Calculated properties

formula	space group	case	functional	remark	change in rigid work of separation per Ta atom relative to the pure crystal [eV]	maximum traction under rigid separation (estimated at the r2SCAN peak-traction opening) [GPa]	relative change in maximum cleavage stress with respect to the pristine crystal, estimated at the separation where the r²SCAN traction peaks [%]
TiN	Fm$\bar{3}$m, #225	(100) cleavage through a layer of substitutional Ta on Ti sites, Ta at 2.79 atoms per nm² = 1 per 4 primitive cells of the plane, no net charge, fracture between atomic planes spaced 2.12 Å, Ti+N-terminated on both sides	r2SCAN+rVV10 on r2SCAN geometries	not checked against measurements	-0.06	34.3	0.9